Simulation summary

We ran r2SCAN+rVV10 on C [P63/mmc] (graphitic structure, in shear on (0001) along [2-1-10], other stresses relaxed) and found that its distance between the C-C neighbours that the load stretches most (at 10.5% shear strain) is 1.417 Å, its distance between the C-C neighbours that the load stretches most (at 10.9% shear strain) is 1.417 Å, its distance between the C-C neighbours that the load stretches most (at 11.4% shear strain) is 1.417 Å, its distance between the C-C neighbours that the load stretches most (at 12.2% shear strain) is 1.417 Å, its distance between the C-C neighbours that the load stretches most (at 14% shear strain) is 1.418 Å and its distance between the C-C neighbours that the load stretches most (at 17.5% shear strain) is 1.418 Å.